Computed values

Crystal & Space group & System & Functional & Average volume per atom [A^3/atom] \\
\hline
Bi1 Li1 Pb1 & F-43m, No. 216 & - & DFT-r2SCAN & 33.5 \\
Bi1 Ge2 Li1 O6 & P4/mmm, No. 123 & at 3 GPa & DFT-r2SCAN & 10.4 \\